r2SCAN run on Sc2TeS [R3m, #160], biaxially strained by -1% in the (10-10) plane (remark: doubtful: the k-mesh, or the interpolation on it, may be too coarse) finished: density of states within about 0.2 eV of the Fermi level = 0.208 states/eV per atom, mean Fermi velocity = 2.738 10⁵ m/s
MACE-MPA-0 (machine-learned potential) run on barium gallium hafnium oxide (BaGa2HfO6) [P4/mmm, #123] finished: shear modulus (Hill average) = 74.80 GPa, Young's modulus (Hill average) = 194.9 GPa, elastic constant C11 = 256.2 GPa, elastic constant C12 = 152.4 GPa, elastic constant C13 = 103.0 GPa, elastic constant C33 = 256.4 GPa